{"formula": "B2Fe3Tb", "sg": "P6/mmm, #191", "xc": "r²SCAN", "remark": "4f moments left out", "maximum magnetic moment on an individual atom [μB]": 2.31, "magnetisation μ0M [T]": 0.00, "unsigned degree of spin polarisation at EF [%]": 0.00, "FM stabilisation energy against the most favourable competing order [meV per magnetic atom]": -39}